{"compound": "cubic Cs2NaZnF6", "space_group": "Fm-3m", "method": "r2SCAN+SOC", "formation energy [eV/atom]": -2.6}